First-principles data

Task: estimate the r2SCAN+U result for monoclinic Cu16FeIn7O32 (C2).
Answer: total magnetic moment per atom 0.00 μ_B/atom

Q: What does r2SCAN meta-GGA give for SrCa3Pt (Cmmm)?
A: The mass density is 3.79 g/cm^3, the energy relative to competing phases is 33 meV per atom, the cohesive energy of the solid is 3.23 eV per atom and the electronic DOS g(EF) is 0.68 per eV per atom.